DFT results

Ni8O16TiZn7 in R-3m / r²SCAN+U / volume 9.6 Å³ per atom
cubic perovskite AgF3Zn / r²SCAN+rVV10 / density 6.14 g/cm³ / cohesive energy 3.52 eV/atom
CaSb4Te7 in P-3m1 / r2SCAN / electronic permittivity by r2SCAN 24.69
Cu2MgS3SeSi in Pmn21 / HSE06 / computed least direct gap 2.77 eV
CuHf in P4/nmm / r2SCAN / volume 16.6 Å³ per atom
Tc4FeGe3 in P-31m / r2SCAN / bulk modulus 217 GPa
BiS6Sb3 in P21/m, (0 0 1) facet / the study of adsorption in HSE06 (starting from r²SCAN+rVV10's structures) / adsorption energy of CO by HSE06 -0.07 eV
InO6SbZn2 in R3 / r2SCAN / computed band gap 1.90 eV
AgTe2Tm in P-421m / HSE06 (remark: 4f levels left out) / computed least direct gap 1.44 eV
Ga2GeTa5 in I4/mcm / r2SCAN / volume 16.6 Å³ per atom
Sc5Se3 in Pnma, (1 1 0) facet / r2SCAN / surface energy 0.91 J/m²
spinel LiTi2O4 in Fd-3m, (100) surface, slab: large / RPBE / adsorption energy of H by RPBE 0.07 eV